| Crystal | Space group | System | Functional | Remark | Result |
|---|---|---|---|---|---|
| TaWMoP3 | P3m1 | - | optB88-vdW | - | density of states within about 0.4 eV of the Fermi energy 0.408 states/eV per atom |
| NaTi2O3 | P-3m1 | F_O defect (6-fold site), 16.7% F-doped | AM05 | - | density of states within about 0.4 eV of the Fermi energy 0.573 states/eV per atom |
| MgSc2Ga2 | P4/mbm | Mg_Sc (q = 0) defect, cell size N_atoms = 30 | GGA-PBEsol | - | density of states within about 0.4 eV of the Fermi energy 0.670 states/eV per atom |
| Co3Al2Fe | P-3m1 | - | GGA-PBEsol | - | density of states within about 0.4 eV of the Fermi energy 0.466 states/eV per atom; spin polarisation near the Fermi level 10.07 %; maximum spin magnetic moment on a single atom 2.756 μ_B |
| C15 CaAl2 | Fd-3m | - | GGA-PBE | - | density of states within about 0.4 eV of the Fermi energy 0.505 states/eV per atom |
| Ni2CdO4 | I4_1/a | Al_Cd defect, 1/4 substitution | r²SCAN | - | density of states within about 0.4 eV of the Fermi energy 0.291 states/eV per atom; spin polarisation near the Fermi level 99.83 %; total spin magnetic moment of the cell 9 μ_B; maximum spin magnetic moment on a single atom 1.044 μ_B |
| dhcp gold | - | - | LDA | - | density of states within about 0.4 eV of the Fermi energy 0.286 states/eV per atom |
| MgNi4S8 | R-3m | Sn_Ni defect (site 2 of 2), 1/8 substitution | GGA-PBEsol | doubtful | density of states within about 0.4 eV of the Fermi energy 0.505 states/eV per atom; spin polarisation near the Fermi level 5.09 % |
| CoTe (cobalt monotelluride) | P6_3/mmc | - | AM05 | doubtful: the average over energy may be far from the value at the Fermi level itself, and can even change the other way | density of states within about 0.4 eV of the Fermi energy 0.854 states/eV per atom |
| GeCSi3 | Cm | - | GGA-PBE | - | density of states within about 0.4 eV of the Fermi energy 0.067 states/eV per atom |
| Li2MgAg4Zn | R-3m | - | GGA-PBE | - | density of states within about 0.4 eV of the Fermi energy 0.298 states/eV per atom |
| ZrNbC2 | R-3m | Sc_Zr defect, 25% Sc-doped | r²SCAN | - | density of states within about 0.4 eV of the Fermi energy 0.280 states/eV per atom |